Calculated properties

Within r2SCAN-D4/SMD//B3LYP-D4, TaO(OH)₂-NHTaO(OH)₂ + HO₂⁻ in water, Ta-N cleavage with the O-O bond of HO₂⁻ preserved (cluster model of the oxidized surface of a nitride of Ta) (microsolvated by 3 extra waters, 1 mol/L etchant, metal binds the entering ligand first) (remark: this method missed its lab check; the change with temperature is unreliable; the metal has fewer neighbors than in many solids, so may react far more easily than its film; the metal may hold too few waters; ωB97M-V's barriers on metals are below measured ones; forms with a further bridge, which can be much lower, were left out) is found to have a log10 k (Eyring, per bond, k in s⁻¹, 80 °C, 1 M etchant) of 4.0.

Within PBE0-D3(BJ)/SMD//B3LYP-D4, Si–Si bond cleavage in the silicon cluster model SiH₃-SiH₃ by OH⁻ in aqueous solution (1 M etchant, 2 more waters treated explicitly, associative channel) (remark: this method missed its lab check; the change with temperature is unreliable) is found to have a log10 k (Eyring, per bond, k in s⁻¹, 80 °C, 1 M etchant) of 5.6.

Within r2SCAN-D4/SMD//B3LYP-D4, Ge–Ge bond oxidation in GeH(OH)₂-GeH₃ (a germanium cluster model) by H₂SO₅ in aqueous solution (stepwise oxidation mechanism, with 3 additional explicit waters, etchant as a preformed complex at 1 M) (remark: this method missed its lab check; the change with temperature is unreliable; B3LYP-D4 and ωB97M-V disagree, so the saddle may be misplaced; ωB97M-V's barriers for Ge and SiGe are far above those from measured etch rates) is found to have a log10 of the reaction rate per bond in 1/s from the Eyring equation at 80 °C with the preassociated etchant complex at 1 M of 4.2 and a log10 of the reaction rate per bond in 1/s from the Eyring equation at 130 °C with the preassociated etchant complex at 1 M of 4.0.

attack of H₂O₂ on the oxidized germanium nitride surface model GeF₃-NHGe(OH)₃ in water that cleaves Ge–N and leaves O–O intact (1 M etchant, 3 more waters treated explicitly, associative channel) was studied in ωB97M-V/C-PCM//B3LYP-D4 (remark: this method missed its lab check; the change with temperature is unreliable; rough, as its top isn't a saddle), where its log10 k (Eyring, per bond, k in s⁻¹, 80 °C, 1 M etchant) equals 5.2.

the aqueous cleavage of the Si-O bond of SiF-O at a corner of the cube Si8O12, whose other corners bear H (a cluster model of SiO2) by F⁻ (1 M etchant, 3 more waters treated explicitly, associative channel) was studied in PBE0-D3(BJ)/SMD//B3LYP-D4 (remark: this method missed its lab check; the change with temperature is unreliable), where its log10 k (Eyring, per bond, k in s⁻¹, 80 °C, 1 M etchant) equals 0.6.

Within DLPNO-CCSD(T)/CBS//B3LYP-D4 plus ωB97M-V/SMD solvation, aqueous acid attack by H₃O⁺ on cluster-modeled InAs (In(OH)₂(H₂O)-AsH₂) with hydrolytic In-As bond rupture (hydrolysis in 1 M etchant with 3 extra explicit solvent waters) (remark: this method missed its lab check; the change with temperature is unreliable; the metal has fewer neighbors than in many solids, so may react far more easily than its film; the metal may hold too few waters; ωB97M-V's barriers on metals are below measured ones) is found to have a log10 k (Eyring, per bond, k in s⁻¹, 80 °C, 1 M etchant) of -3.0 and a log10 k (Eyring, per bond, k in s⁻¹, 160 °C, 1 M etchant) of 0.0.

Within r2SCAN-D4/SMD//B3LYP-D4, the cleavage by HF₂⁻ with NH₄⁺ of the Si–N bond of Si(OSiH₃)(NH₂)₂–NHSiH₃, a silicon oxynitride cluster, in aqueous medium (with 3 extra water molecules treated explicitly, 1 mol L⁻¹ preassembled etchant, via an associative pathway) (remark: this method missed its lab check; the change with temperature is unreliable; probably overstates the barrier, as another protonated group would leave first; another path, with a much lower barrier, may be taken instead; ωB97M-V's Si-N barriers are far below those from measured etch rates) is found to have a log10 of the reaction rate per bond in 1/s from the Eyring equation at 80 °C with the preassociated etchant complex at 1 M of 5.0.

Within r2SCAN-D4/SMD//B3LYP-D4, aqueous Ge-Si scission with NH₂O⁻ as the etching species (Ge(SiH₃)₂(OH)-SiH₃ cluster for SiGe) (1 M etchant, 3 more waters treated explicitly, associative channel) (remark: this method missed its lab check; the change with temperature is unreliable; ωB97M-V's barriers for Ge and SiGe are far above those from measured etch rates) is found to have a log10 k (Eyring, per bond, k in s⁻¹, 80 °C, 1 M etchant) of -2.2.

the reaction of SiF₃–N(CH₃)₂ (model compound for SiCN) with HF and the H₃O⁺ ion that cleaves the Si–N linkage in water (with 3 extra water molecules treated explicitly, 1 mol L⁻¹ preassembled etchant, via an associative pathway) was studied in PBE0-D3(BJ)/SMD//B3LYP-D4 (remark: this method missed its lab check; the change with temperature is unreliable; ωB97M-V's Si-N barriers are far below those from measured etch rates), where its log10 of the reaction rate per bond in 1/s from the Eyring equation at 80 °C with the preassociated etchant complex at 1 M equals 1.9.

Within ωB97M-V/C-PCM//B3LYP-D4, the aqueous cleavage of the Si-O bond of Si(OH)-O at a corner of the cube Si8O12, whose other corners bear H (a cluster model of SiO2) by acid hydrolysis with H3O⁺ (1 M etchant, 3 more waters treated explicitly, associative channel) (remark: this method missed its lab check; the change with temperature is unreliable; probably too high, as the hydronium must stay beside the bond) is found to have a log10 k (Eyring, per bond, k in s⁻¹, 80 °C, 1 M etchant) of -3.2 and a log10 k (Eyring, per bond, k in s⁻¹, 160 °C, 1 M etchant) of -1.9.

the combined attack of HF and H₃O⁺ on BF₂–OSi(OH)₃ with B–O bond rupture in water (molecular model of borosilicate glass) (with 3 extra water molecules treated explicitly, 1 mol L⁻¹ preassembled etchant, via an associative pathway) was studied in PBE0-D3(BJ)/SMD//B3LYP-D4 (remark: this method missed its lab check; rough, as its top isn't a saddle), where its log10 of the reaction rate per bond in 1/s from the Eyring equation at 25 °C with the preassociated etchant complex at 1 M equals 1.2.

Within r2SCAN-D4/SMD//B3LYP-D4, Si–Si bond cleavage in the silicon cluster model SiH₃-SiH₃ by HF₂⁻ in aqueous solution (6 additional explicit water molecules, 1 M etchant, direct pathway without adduct formation) (remark: this method missed its lab check; the change with temperature is unreliable) is found to have a log10 k (Eyring, per bond, k in s⁻¹, 80 °C, 1 M etchant) of -3.1.